Computed values

We ran RPBE//r2SCAN+rVV10 on the reaction Co* + Hhfac(g) → Co(hfac)* + H* (on O) at a top Co atom (originally bonded to 5 O) on clean CoO(100) surface (lateral cell area of 1.42 nm²) (remark: not checked against measurements) and found that its reaction energy of ligand uptake is 0.44 eV.
When a Ga atom (bonded to 4 O at 1.80 to 1.90 Å) in amorphous Ga-Zn mixed oxide with a molar Ga-to-Zn ratio of 2:1 (quenched sample no. 7, free of defects) is calculated with HSE06 on r2SCAN geometries (remark: such values missed their lab check; a learned potential made the glass), the ⁷¹Ga quadrupole coupling C_Q (eQV_zz/h) is -13.8 MHz.
We ran r2SCAN molecular dynamics on the recoil ejection of Co from the surface of bare (0001) face of Co (outward impulse perpendicular to the surface on the uppermost Co atom with 9 Co–Co bonds to the slab, recoil energy 6.708 eV, 0 K cell of area 0.63 nm², single simulation) and found that its force pulling the Co atom back toward the surface at 108.7 fs is 0.90 eV/Å, its force pulling the Co atom back toward the surface at 140.84 fs is 0.47 eV/Å and its force pulling the Co atom back toward the surface at 175.39 fs is 0.26 eV/Å.
We ran r2SCAN meta-GGA on an O atom (bonded to 3 In and 1 Zn; 2.52 Å from the defect) at an O vacancy holding one H (charge +1; as H on metal; the missing O was bonded to 3 In and 1 Zn; nearest metals In at 2.0 Å, Zn at 2.2 Å, In at 2.2 Å, In at 2.7 Å and Zn at 3.3 Å) in amorphous In-Zn mixed oxide with a molar In-to-Zn ratio of 2:1 (remark: such values missed their lab check; a learned potential made the glass) and found that its ¹⁷O quadrupolar coupling constant C_Q is 5.33 MHz and its asymmetry parameter η of the electric field gradient tensor is 0.40.
We ran LAK on N_O in the TiN(001)–m-HfO2(010)–TiN(001) capacitor stack with 3.7 surplus O per nm² (7.3 angstrom from the electrode's outer atomic plane at interface no. 1, inside monoclinic HfO2, bonding partners 3 Hf, 9.4×10¹³ per square centimetre) (remark: one site in one model) and found that its charge state q(EF = EF,electrode) is -1 e, its defect-induced gain in Bader electrons of the electrode is -0.45 and its Bader effective charge of the N atom (negative = electrons gained) is -1.73 e.
When the band of the N-H stretch of hydrogen-bonded NH bonded to two Si (one mode per cell) at the reacting site after the step O-H* + HfCl4 → O-HfCl3* + HCl on β-Si3N4(0001) with 6.0 OH/nm² and 6.0 NH/nm² (lateral cell size 1.5 nm²) is calculated with HSE06-D3(BJ) (remark: not checked against measurements; the product may have lower forms), the IR intensity per cell with the field normal to the surface is 32 km/mol.
We ran r2SCAN meta-GGA on a Ga atom (bonded to 4 O; 3.82 Å from the defect) at interstitial H (charge +1; as a hydroxyl; nearest metals Ga at 2.4 Å, Ga at 2.4 Å, Zn at 2.5 Å, Zn at 2.6 Å and Zn at 2.9 Å) in amorphous Ga-Zn mixed oxide with a molar Ga-to-Zn ratio of 1:1 (remark: such values missed their lab check; a learned potential made the glass) and found that its ⁷¹Ga quadrupole coupling C_Q (eQV_zz/h) is 22.8 MHz and its asymmetry parameter η of the electric field gradient tensor is 0.53.
When an Al atom (bonded to 3 O of the surface) of the adsorbed product of the step O-H* + (O)2AlMe* → (O)3Al* + CH4 (earlier: AlMe3 monomer binds at O-H and loses Me as CH4, then the grafted group loses Me as CH4 to another O-H) on amorphous SiO2 bearing 4.1 OH groups per square nanometer (adsorbate coverage of 0.69 per nm²) is calculated with r2SCAN ΔSCF on r2SCAN+rVV10 geometries (remark: not checked against measurements; one small patch, and a learned potential made the glass; the surface is metastable, as it has a lower form; the product may have lower forms), the Al 2p3/2 CLS (ref. Al bonded to 3 C in TMAl gas) is 2.35 eV, the initial-state part of the Al 2p3/2 shift relative to Al bonded to 3 C in gaseous AlMe3 is 2.60 eV and the final-state effect on the Al 2p3/2 core-level binding-energy shift relative to Al bonded to 3 C in gas-phase Al(CH3)3 is -0.25 eV.